Relaxed structures from a DFT study of N on As's site at the Ga core of the 30° Shockley partial in GaAs (F-43m)

They can include metastable forms and reference structures, such as a clean host or a free molecule. Learned potentials proposed many of the starting structures, and made any amorphous part.

The defect in the dipole's cell (As287Ga288N, charge +2), relaxed in r2SCAN:
576
Lattice="21.4436 -19.6645 0.9696 20.3312 19.6645 -0.8532 0 0 16.0337" pbc="T T T"
As 12.491 9.416 -0.36
Ga 14.816 10.25 -0.251
Ga 28.727 10.212 -0.296
As 17.192 6.14 -0.184
Ga 19.513 6.945 -0.15
Ga 26.451 6.943 -0.199
As 19.486 9.398 -0.166
As 26.426 9.39 -0.21
Ga 21.802 10.209 -0.159
As 14.833 12.729 -0.241
Ga 24.114 13.477 -0.154
As 21.912 2.852 -0.067
Ga 17.259 3.687 -0.116
Ga 24.211 3.673 -0.089
As 24.15 6.123 -0.15
As 21.803 12.663 -0.127
Ga 17.179 13.495 -0.146
As 24.134 15.931 -0.081
As 17.246 15.951 -0.061
Ga 19.575 16.783 -0.034
As 12.971 -0.458 0.143
Ga 15.217 0.414 0.056
Ga 22.04 0.401 0.051
Ga 12.99 -2.92 0.286
Ga 26.86 -2.871 0.259
As 29.29 -6.95 0.413
As 31.643 -3.617 0.432
Ga 10.732 -6.308 0.465
Ga 31.616 -6.096 0.515
As 10.759 -3.899 0.474
As 8.396 -7.018 0.589
Ga 6.099 -2.905 0.715
Ga 33.989 -2.806 0.861
As 6.131 -0.431 0.853
Ga 3.892 0.44 0.957
As 34.113 -0.356 1.135
As 41.154 -0.414 1.063
Ga 38.852 0.43 1.119
As 4.216 2.881 1.199
Ga 6.58 3.681 1.266
As 6.635 6.139 1.369
Ga 34.488 3.727 1.463
As 34.533 6.171 1.517
Ga 8.98 6.922 1.559
Ga 11.325 10.243 1.624
As 11.426 2.808 1.683
As 32.189 2.983 1.679
As 13.686 6.134 1.722
Ga 29.908 6.986 1.664
As 29.897 9.425 1.685
As 9.577 -0.624 1.765
Ga 13.742 3.676 1.799
As 27.621 6.134 1.792
Ga 16.01 6.961 1.799
As 15.99 9.424 1.77
As 22.959 9.392 1.842
Ga 18.32 10.219 1.832
Ga 25.268 10.205 1.803
As 25.261 12.654 1.832
As 18.433 2.862 1.915
As 25.381 2.853 1.916
Ga 20.744 3.674 1.925
Ga 27.669 3.684 1.865
As 20.678 6.127 1.864
Ga 22.988 6.94 1.855
As 18.331 12.676 1.862
Ga 20.653 13.491 1.884
Ga 23.02 16.774 1.95
As 30.036 -0.427 2.008
Ga 25.525 0.403 2.029
As 20.702 15.948 1.964
As 16.286 -0.413 2.116
As 23.228 -0.423 2.058
Ga 11.764 0.394 2.075
Ga 18.585 0.413 2.075
As 18.713 -16.784 2.19
Ga 21.037 -15.958 2.162
As 21.103 -13.505 2.245
As 21.046 -3.686 2.195
Ga 16.414 -2.866 2.218
Ga 23.357 -2.874 2.201
Ga 16.502 -12.669 2.3
Ga 23.426 -12.688 2.258
As 16.505 -10.222 2.328
As 23.448 -10.232 2.289
Ga 18.815 -9.405 2.287
Ga 25.773 -9.423 2.335
As 18.792 -6.954 2.273
As 25.764 -6.965 2.313
Ga 14.16 -6.157 2.35
Ga 21.104 -6.139 2.259
As 14.121 -3.704 2.306
As 28.047 -3.693 2.303
Ga 30.363 -2.847 2.348
Ga 28.088 -6.151 2.389
Ga 9.557 -3.014 2.405
Ga 32.162 0.642 2.359
As 30.447 -10.266 2.489
Ga 11.877 -9.436 2.465
As 11.865 -6.997 2.493
As 32.79 -6.944 2.548
Ga 7.235 -6.206 2.609
Ga 35.125 -6.146 2.747
As 7.25 -3.761 2.666
Ga 7.48 0.409 2.745
As 35.18 -3.684 2.836
Ga 37.537 -2.893 2.921
As 2.803 -0.424 2.957
Ga 0.516 0.423 3.005
As 37.756 -0.437 3.117
Ga 35.49 0.399 3.16
As 7.791 2.821 3.26
As 35.613 2.868 3.432
Ga 33.387 6.984 3.545
Ga 10.168 3.581 3.61
As 10.161 6.067 3.596
Ga 31.074 3.855 3.683
As 31.056 6.262 3.672
Ga 12.489 6.927 3.702
As 12.492 9.402 3.654
Ga 28.738 10.22 3.711
As 14.928 2.858 3.848
As 17.183 6.141 3.825
Ga 26.46 6.952 3.801
As 19.483 9.401 3.841
As 26.433 9.4 3.796
Ga 14.821 10.223 3.772
Ga 21.802 10.215 3.849
As 14.841 12.687 3.794
As 21.919 2.854 3.94
As 28.84 2.862 3.851
Ga 17.251 3.683 3.897
Ga 24.217 3.673 3.915
As 24.159 6.125 3.856
Ga 19.508 6.945 3.859
As 21.809 12.673 3.88
Ga 17.175 13.486 3.872
Ga 24.125 13.489 3.853
As 24.173 15.948 3.926
Ga 28.907 0.388 4.021
As 17.227 15.943 3.957
Ga 19.557 16.773 3.984
As 19.777 -0.415 4.072
As 26.633 -0.428 4.079
Ga 15.063 0.412 4.09
Ga 22.072 0.405 4.056
As 22.173 -16.784 4.161
Ga 17.578 -15.952 4.214
Ga 24.508 -15.956 4.178
As 17.583 -3.689 4.219
As 24.531 -3.696 4.229
Ga 19.884 -2.867 4.191
As 12.737 -0.435 4.198
As 17.641 -13.499 4.288
As 24.581 -13.502 4.265
Ga 19.954 -12.68 4.258
Ga 26.914 -12.692 4.332
As 19.967 -10.225 4.289
Ga 15.355 -9.411 4.345
Ga 22.284 -9.411 4.29
As 15.333 -6.964 4.338
As 22.267 -6.957 4.273
Ga 24.586 -6.15 4.301
Ga 17.637 -6.14 4.279
Ga 12.944 -2.884 4.299
Ga 26.844 -2.874 4.268
As 13.057 -10.247 4.428
As 26.948 -10.23 4.354
As 29.295 -6.943 4.416
As 31.655 -3.593 4.417
Ga 29.282 -9.418 4.465
Ga 10.674 -6.143 4.485
Ga 31.623 -6.081 4.511
As 10.64 -3.665 4.498
As 8.387 -6.998 4.598
Ga 6.165 -2.907 4.719
Ga 34.031 -2.848 4.844
As 6.387 -0.441 4.815
Ga 4.053 0.414 4.936
Ga 32.258 0.646 4.859
As 41.14 -0.426 5.109
As 34.385 -0.427 5.226
Ga 38.867 0.427 5.166
As 4.236 2.869 5.199
Ga 6.59 3.67 5.26
As 6.642 6.133 5.366
Ga 34.513 3.763 5.462
As 34.545 6.196 5.531
As 32.234 2.976 5.619
Ga 8.983 6.922 5.56
Ga 11.324 10.248 5.629
As 11.385 2.785 5.715
As 13.675 6.117 5.738
Ga 29.899 7.016 5.696
As 29.894 9.445 5.709
Ga 13.723 3.652 5.818
Ga 27.661 3.694 5.827
As 27.619 6.144 5.801
Ga 16.003 6.949 5.818
As 15.988 9.414 5.796
As 22.959 9.389 5.848
Ga 18.319 10.214 5.844
Ga 25.267 10.198 5.812
As 25.256 12.646 5.845
As 18.439 2.863 5.919
As 25.377 2.856 5.929
Ga 20.75 3.674 5.932
As 20.681 6.126 5.869
Ga 22.991 6.937 5.86
As 18.333 12.672 5.876
Ga 20.655 13.491 5.894
Ga 23.024 16.781 5.949
As 30.259 -0.353 5.984
Ga 18.604 0.413 6.05
As 20.705 15.948 5.971
As 16.311 -0.419 6.065
As 23.211 -0.422 6.094
Ga 25.498 0.407 6.069
As 18.713 -16.781 6.203
Ga 21.033 -15.952 6.177
As 21.047 -3.684 6.212
Ga 16.416 -2.871 6.212
Ga 23.358 -2.873 6.216
As 21.103 -13.499 6.254
Ga 16.515 -12.658 6.308
Ga 23.424 -12.677 6.268
As 16.51 -10.213 6.343
As 23.451 -10.222 6.298
Ga 18.819 -9.4 6.3
Ga 25.778 -9.412 6.346
As 25.776 -6.952 6.32
As 18.793 -6.95 6.288
Ga 14.166 -6.161 6.343
Ga 21.105 -6.137 6.273
As 14.124 -3.709 6.284
As 28.075 -3.668 6.299
Ga 30.392 -2.795 6.331
Ga 11.627 0.383 6.271
Ga 11.885 -9.45 6.435
As 11.871 -7.009 6.433
Ga 28.103 -6.133 6.391
As 30.448 -10.265 6.494
As 32.787 -6.938 6.551
Ga 7.23 -6.223 6.631
Ga 9.524 -3.011 6.621
As 7.226 -3.781 6.711
Ga 35.127 -6.156 6.768
As 35.176 -3.695 6.86
Ga 37.53 -2.894 6.946
As 2.829 -0.415 6.92
Ga 7.342 0.43 6.941
Ga 0.531 0.422 7.002
As 9.512 -0.617 7.249
As 37.744 -0.436 7.176
Ga 35.491 0.445 7.266
As 7.755 2.85 7.286
As 35.617 2.895 7.449
Ga 10.147 3.602 7.632
Ga 31.065 3.775 7.617
As 10.153 6.083 7.608
Ga 33.39 6.993 7.558
As 31.078 6.206 7.669
Ga 12.487 6.937 7.712
As 12.492 9.415 7.662
Ga 28.728 10.21 7.735
As 28.818 2.896 7.845
As 17.192 6.14 7.834
Ga 26.455 6.942 7.813
As 19.486 9.398 7.85
As 26.427 9.389 7.808
Ga 14.819 10.241 7.793
As 14.837 12.715 7.829
Ga 29.008 0.459 7.939
As 14.949 2.854 7.854
Ga 17.26 3.688 7.902
Ga 24.216 3.673 7.925
As 24.153 6.123 7.869
Ga 19.513 6.945 7.866
Ga 21.802 10.209 7.856
As 21.803 12.663 7.888
Ga 17.18 13.493 7.885
Ga 24.114 13.476 7.862
As 24.134 15.93 7.935
As 21.916 2.853 7.953
As 17.242 15.95 7.972
Ga 19.573 16.782 7.997
As 19.741 -0.411 8.093
As 26.727 -0.415 8.066
Ga 15.216 0.414 8.072
Ga 22.047 0.402 8.083
As 22.177 -16.785 8.169
Ga 24.514 -15.958 8.181
Ga 17.594 -15.949 8.232
As 17.568 -3.683 8.231
As 24.553 -3.683 8.238
Ga 19.873 -2.863 8.201
As 12.97 -0.458 8.159
As 17.647 -13.497 8.3
As 24.583 -13.503 8.267
Ga 19.959 -12.677 8.269
Ga 26.92 -12.7 8.335
As 19.975 -10.223 8.299
Ga 22.292 -9.406 8.3
As 22.279 -6.951 8.283
Ga 17.626 -6.136 8.29
Ga 24.6 -6.14 8.309
Ga 12.99 -2.92 8.303
Ga 26.874 -2.867 8.269
As 13.038 -10.225 8.444
As 26.95 -10.234 8.36
Ga 15.346 -9.408 8.356
As 15.318 -6.958 8.35
As 29.292 -6.943 8.424
As 31.632 -3.6 8.423
Ga 29.282 -9.42 8.471
Ga 10.733 -6.309 8.482
Ga 31.618 -6.086 8.517
As 10.759 -3.9 8.489
As 8.397 -7.019 8.613
Ga 6.099 -2.906 8.731
Ga 33.987 -2.877 8.857
As 6.131 -0.431 8.87
Ga 3.893 0.442 8.977
As 41.151 -0.417 9.14
Ga 38.844 0.421 9.212
As 4.217 2.883 9.216
As 34.277 -0.433 9.277
Ga 6.581 3.685 9.282
As 6.637 6.145 9.386
Ga 34.548 3.734 9.503
As 34.546 6.175 9.545
Ga 32.195 0.66 9.558
As 32.218 3.035 9.643
Ga 8.982 6.93 9.576
Ga 11.328 10.259 9.641
As 11.427 2.808 9.7
As 13.688 6.133 9.74
Ga 29.92 6.97 9.704
As 29.902 9.412 9.719
As 9.577 -0.624 9.775
Ga 13.742 3.675 9.816
As 27.624 6.141 9.814
Ga 16.013 6.954 9.823
As 15.996 9.415 9.802
Ga 25.268 10.203 9.82
As 25.263 12.653 9.848
As 18.433 2.861 9.931
As 25.385 2.854 9.938
Ga 20.744 3.675 9.942
Ga 27.665 3.696 9.858
As 20.678 6.126 9.879
Ga 22.988 6.94 9.871
As 22.959 9.391 9.857
Ga 18.325 10.214 9.852
As 18.339 12.67 9.884
Ga 20.66 13.485 9.903
As 30.125 -0.406 10.046
As 20.709 15.941 9.984
Ga 23.026 16.772 9.968
As 16.282 -0.414 10.133
As 23.257 -0.417 10.09
Ga 11.763 0.393 10.091
Ga 18.58 0.412 10.092
Ga 25.564 0.407 10.067
As 18.712 -16.788 10.225
Ga 21.038 -15.957 10.192
As 21.054 -3.681 10.213
Ga 16.413 -2.867 10.235
Ga 23.367 -2.869 10.22
As 21.104 -13.503 10.265
Ga 16.515 -12.666 10.321
Ga 23.429 -12.683 10.278
As 16.508 -10.22 10.347
As 23.454 -10.225 10.307
Ga 18.819 -9.403 10.305
As 18.796 -6.951 10.291
As 25.779 -6.951 10.33
Ga 21.109 -6.135 10.277
As 14.12 -3.705 10.323
As 28.078 -3.67 10.317
Ga 25.781 -9.412 10.353
Ga 14.16 -6.159 10.366
Ga 28.107 -6.134 10.404
Ga 9.556 -3.013 10.42
Ga 30.414 -2.851 10.384
As 30.451 -10.254 10.505
Ga 11.88 -9.441 10.477
As 11.865 -7.001 10.508
As 32.794 -6.918 10.561
Ga 7.235 -6.205 10.628
As 7.251 -3.761 10.682
Ga 35.115 -6.094 10.803
Ga 7.486 0.411 10.758
As 35.151 -3.595 10.917
Ga 37.526 -2.885 10.948
As 2.821 -0.427 10.985
Ga 0.54 0.422 11.042
As 37.609 -0.424 11.211
As 7.794 2.825 11.275
As 35.576 2.833 11.521
Ga 35.273 0.344 11.559
Ga 10.17 3.584 11.626
As 10.163 6.072 11.612
Ga 33.391 6.987 11.562
Ga 31.067 3.747 11.708
As 31.086 6.181 11.701
Ga 12.491 6.931 11.718
As 12.493 9.41 11.668
Ga 28.738 10.218 11.733
As 17.186 6.133 11.844
Ga 26.456 6.953 11.822
As 26.432 9.4 11.814
Ga 14.82 10.233 11.792
As 14.843 12.706 11.818
As 14.927 2.855 11.864
As 28.818 2.883 11.879
Ga 17.251 3.677 11.914
Ga 24.215 3.678 11.932
As 24.156 6.128 11.874
Ga 19.509 6.942 11.876
As 19.488 9.397 11.859
Ga 21.805 10.211 11.866
As 21.815 12.668 11.897
Ga 17.183 13.489 11.889
Ga 24.13 13.486 11.87
As 24.18 15.945 11.942
As 21.919 2.854 11.956
As 17.233 15.943 11.971
Ga 19.564 16.768 11.999
As 19.776 -0.416 12.086
As 26.732 -0.42 12.112
Ga 15.059 0.41 12.106
Ga 22.07 0.405 12.07
Ga 29.018 0.453 12.07
As 22.185 -16.783 12.183
Ga 24.517 -15.95 12.197
As 17.582 -3.69 12.236
As 24.549 -3.685 12.247
Ga 19.884 -2.867 12.206
As 12.733 -0.437 12.214
Ga 17.574 -15.985 12.255
As 17.629 -13.521 12.313
As 24.588 -13.494 12.284
Ga 19.947 -12.69 12.277
Ga 26.923 -12.68 12.35
As 19.966 -10.231 12.307
Ga 22.285 -9.411 12.306
As 22.273 -6.954 12.29
Ga 17.635 -6.141 12.296
Ga 24.596 -6.144 12.317
Ga 12.942 -2.886 12.315
Ga 26.871 -2.875 12.287
As 13.051 -10.247 12.445
As 26.961 -10.213 12.371
Ga 15.354 -9.414 12.362
As 15.331 -6.967 12.354
As 29.325 -6.904 12.434
Ga 29.298 -9.392 12.481
Ga 10.673 -6.144 12.5
Ga 31.665 -6.028 12.53
As 10.638 -3.665 12.513
As 31.727 -3.5 12.452
As 8.387 -7 12.617
Ga 6.169 -2.906 12.735
As 6.406 -0.441 12.831
Ga 34.069 -2.466 12.917
Ga 4.079 0.415 12.95
As 41.132 -0.431 13.125
N 34.255 -0.372 13.21
Ga 38.851 0.412 13.179
As 4.247 2.872 13.215
Ga 6.598 3.675 13.276
As 6.648 6.138 13.382
Ga 34.543 3.825 13.514
Ga 32.557 0.488 13.61
As 34.535 6.237 13.563
Ga 8.988 6.93 13.575
Ga 11.33 10.259 13.643
As 11.385 2.785 13.731
As 32.294 2.911 13.665
Ga 29.911 6.981 13.714
As 29.898 9.42 13.719
Ga 13.723 3.651 13.834
As 13.676 6.117 13.752
As 27.617 6.145 13.82
Ga 16.005 6.945 13.831
As 15.992 9.409 13.804
Ga 25.266 10.199 13.83
As 18.438 2.86 13.936
As 25.371 2.853 13.943
Ga 20.747 3.674 13.948
Ga 27.648 3.701 13.88
As 20.679 6.125 13.887
Ga 22.988 6.938 13.878
As 22.958 9.389 13.866
Ga 18.322 10.211 13.858
As 25.257 12.646 13.863
As 18.34 12.668 13.889
Ga 20.662 13.486 13.908
As 20.713 15.943 13.983
Ga 23.031 16.78 13.962
As 16.307 -0.42 14.08
As 23.217 -0.423 14.095
As 30.317 -0.409 14.069
Ga 18.598 0.411 14.063
Ga 25.508 0.403 14.074
As 18.724 -16.798 14.23
Ga 21.041 -15.952 14.195
As 21.048 -3.685 14.226
Ga 16.414 -2.872 14.227
Ga 23.359 -2.873 14.229
As 21.101 -13.5 14.273
Ga 16.518 -12.654 14.332
Ga 23.425 -12.676 14.285
As 23.452 -10.221 14.314
Ga 18.819 -9.4 14.316
As 25.78 -6.951 14.337
As 18.793 -6.95 14.304
Ga 21.105 -6.138 14.288
As 14.122 -3.711 14.3
As 28.076 -3.673 14.328
Ga 11.627 0.383 14.289
As 16.509 -10.211 14.361
Ga 25.78 -9.411 14.362
As 11.867 -7.008 14.448
Ga 14.164 -6.163 14.359
Ga 28.109 -6.138 14.412
Ga 30.41 -2.867 14.387
As 30.453 -10.253 14.51
Ga 11.879 -9.447 14.451
As 32.788 -6.918 14.57
Ga 7.229 -6.218 14.647
Ga 9.524 -3.011 14.639
Ga 35.103 -6.076 14.747
As 7.226 -3.778 14.728
As 35.157 -3.571 14.858
As 2.849 -0.417 14.923
Ga 37.536 -2.882 14.953
Ga 35.28 0.343 15.045
Ga 0.557 0.422 14.994
Ga 7.347 0.432 14.96
As 37.617 -0.423 15.127
As 9.514 -0.617 15.271
As 7.757 2.851 15.303
As 35.584 2.826 15.445
Ga 10.148 3.603 15.648
As 10.154 6.084 15.623
Ga 33.37 7.011 15.591
Ga 31.078 3.711 15.708
As 31.079 6.161 15.681
Ga 12.488 6.937 15.725
As 14.948 2.853 15.871
As 28.811 2.878 15.869
Ga 28.994 0.442 16.013
As 19.736 -0.413 16.102
As 26.706 -0.422 16.065
As 22.188 -16.786 16.181
Ga 17.564 -15.978 16.238
Ga 24.522 -15.958 16.195
As 17.566 -3.684 16.246
Ga 19.871 -2.865 16.215
As 17.632 -13.517 16.317
As 24.585 -13.503 16.282
Ga 19.947 -12.688 16.286
As 19.968 -10.232 16.314
Ga 22.286 -9.413 16.316
As 22.273 -6.957 16.298
Ga 17.624 -6.137 16.306
Ga 24.594 -6.146 16.325
As 24.543 -3.69 16.252
Ga 26.921 -12.702 16.351
As 26.949 -10.237 16.377
Ga 15.342 -9.407 16.374
As 15.316 -6.958 16.366
As 13.029 -10.212 16.462
Ga 29.281 -9.424 16.49
